Calculations on a neutral Cu vacancy (site 2 of 2) in NiCu2Si in I-4m2 (32-atom cell, from the pure elements) with r2SCAN+rVV10 yield a formation enthalpy of 0.68 eV.
With rSCAN, we obtain for a neutral S-on-Hg antisite in MgCd2HgS4 in P3m1 (32-atom cell, from the pure elements) (remark: doubtful: it includes the strain energy of another functional's geometry) a formation enthalpy of 1.70 eV.